Computed values

Task: estimate the r²SCAN result for B4 magnesium monosulfide (initial structure: wurtzite).
Answer: min. optical phonon freq. at Γ (imag. as negative) 92.51 cm^-1, mean clamped-ion dielectric constant 3.757, direction-averaged n(0) 1.938 and birefringence n∥ − n⊥ relative to the optic axis 0.023
In experiments on MgS (Fm-3m), the refractive index is 2.268 (at 589 nm, 298 K). In experiments on MgS (rock-salt, Fm-3m), the electronic permittivity is 5.11.

Task: estimate the GGA-PBEsol result for AuAg4 (space group I4/m).
Answer: min. optical phonon freq. at Γ (imag. as negative) 92.97 cm^-1

Task: estimate the PET-OMat-S+D3(BJ) (machine-learned potential) result for potassium silver arsenide (K5AgAs2) (space group R-3m, #166).
Answer: min. optical phonon freq. at Γ (imag. as negative) 51.42 cm^-1

Task: estimate the SevenNet-0 (machine-learned potential) result for rhodium gold germanide (Rh2AuGe) (space group Fm-3m, #225).
Answer: min. optical phonon freq. at Γ (imag. as negative) 74.33 cm^-1

Task: estimate the GGA-PBEsol result for the Nb-Mn compound Nb8Mn (space group I4/mmm, #139).
Answer: min. optical phonon freq. at Γ (imag. as negative) 101.7 cm^-1

Q: What does GGA-PBEsol give for CaBeAsH (space group P3m1, #156)?
A: The min. optical phonon freq. at Γ (imag. as negative) is 182.8 cm^-1, the mean clamped-ion dielectric constant is 9.540 and the direction-averaged n(0) is 3.089.

Q: What does r²SCAN give for titanium scandium oxide (TiScO3) (space group Pm-3m, #221)?
A: The min. optical phonon freq. at Γ (imag. as negative) is -196.0 cm^-1.

Q: What does MACE-MPA-0 (machine-learned potential) give for MnNi8Pt2Pd (space group Amm2)?
A: The min. optical phonon freq. at Γ (imag. as negative) is 78.90 cm^-1.

Task: estimate the GGA-PBEsol result for the W-Cu compound WCu4 (space group I4/m, #87).
Answer: min. optical phonon freq. at Γ (imag. as negative) 135.3 cm^-1

Q: What does r2SCAN+D3(BJ) give for C28H14Cl2N4 (space group P-1, #2) ((001) in-plane biaxial strain of +0.75%)?
A: The min. optical phonon freq. at Γ (imag. as negative) is 47.31 cm^-1.

Q: What does r²SCAN give for a 2D form of tin platinum sulfide (Sn2PtS6)?
A: The min. optical phonon freq. at Γ (imag. as negative) is 62.12 cm^-1.

Task: estimate the PET-OMat-S (machine-learned potential) result for the Ti-Ru-Pd compound Ti8Ru3Pd (space group P4/mmm, #123).
Answer: min. optical phonon freq. at Γ (imag. as negative) 52.55 cm^-1

Task: estimate the rVV10 result for Sn3TiSSe7 (space group Cm, #8).
Answer: min. optical phonon freq. at Γ (imag. as negative) 23.50 cm^-1

Task: estimate the HSE06+D3 result for xenon(II) fluoride (XeF2) (space group I4/mmm, #139) (4 GPa).
Answer: min. optical phonon freq. at Γ (imag. as negative) 161.0 cm^-1

Task: estimate the MACE-MPA-0 (machine-learned potential) result for strontium lead hafnium oxide (SrPbHf2O6) (space group Imm2, #44).
Answer: min. optical phonon freq. at Γ (imag. as negative) 40.98 cm^-1

Q: What does MACE-MPA-0 (machine-learned potential) give for NbRu2Al (space group P4/mmm)?
A: The min. optical phonon freq. at Γ (imag. as negative) is 151.8 cm^-1.

Task: estimate the GGA-PBEsol result for cesium sodium silver oxide (CsNa2AgO2) (space group I4/mmm, #139).
Answer: min. optical phonon freq. at Γ (imag. as negative) 45.18 cm^-1

Q: What does GGA-PBEsol give for InGaNSb (space group P3m1, #156)?
A: The min. optical phonon freq. at Γ (imag. as negative) is 52.26 cm^-1.

Task: estimate the PET-OMat-S (machine-learned potential) result for niobium nickel germanide (NbNi3Ge2) (space group P63/mmc, #194).
Answer: min. optical phonon freq. at Γ (imag. as negative) 55.09 cm^-1

Q: What does GGA-PBEsol give for cesium platinum fluoride (CsPtF6) (space group R-3m, #166)?
A: The min. optical phonon freq. at Γ (imag. as negative) is -27.05 cm^-1.

Q: What does PBEsol+U give for Cs2CeCl6 (space group Fm-3m)?
A: The min. optical phonon freq. at Γ (imag. as negative) is 28.23 cm^-1.

Q: What does PET-OMat-S (machine-learned potential) give for ZnMnGe (space group P4/nmm) (on the lattice of MgMnGe)?
A: The min. optical phonon freq. at Γ (imag. as negative) is 80.07 cm^-1.

Task: estimate the PET-OMAD-S (machine-learned potential) result for barium nickel selenide (BaNiSe3) (space group P63/mmc, #194).
Answer: min. optical phonon freq. at Γ (imag. as negative) 35.99 cm^-1

Task: estimate the GGA-PBEsol result for the Y-Zn-Ga compound Y3Zn2Ga (space group P-3m1, #164).
Answer: min. optical phonon freq. at Γ (imag. as negative) 86.45 cm^-1